Computed values

We ran r2SCAN+D3(BJ) on a neutral In vacancy (site 1 of 4) in In2SeS (space group Imm2) (32-atom cell) and found that its mean radial shift ⟨Δr⟩ of the defect's first neighbours (negative if inward) is -0.346 Å and its greatest distance moved by any host atom is 1.576 Å.